HSE06 predicts that anti-K2NiF4-type K4OBr2 has a calculated E_gap of 2.19 eV.
PBE predicts that HfPtBi (F-43m) has a calculated E_gap of 0.00 eV.
GW (G0W0@r2SCAN) gives Nd2MgSnO6 (P21/c) (remark: 4f levels left out) a calculated E_gap of 6.48 eV.
an optimally tuned hybrid with spin-orbit coupling gives Na2GeO3 (Cmc21) a calculated E_gap of 6.83 eV.
HSE06 predicts that ordered Ba0.5Ca0.5ZrO3 (Cmcm) has a calculated E_gap of 5.00 eV.
r2SCAN gives Na4CoO3 (Cc) a calculated E_gap of 0.97 eV.
an optimally tuned hybrid gives BePO2F3 (Ima2) a calculated E_gap of 11.61 eV.
HSE06 predicts that Li3TaS4 (P2/c) has a calculated E_gap of 2.35 eV.